DFT results

Q: What does MACE-MPA-0 (machine-learned potential) give for scheelite-type MoCaO4 (biaxially strained by +1% in the (110) plane, cell otherwise fixed)?
A: The softest optical mode frequency at q = 0 (negative if unstable) is 105.0 cm^-1.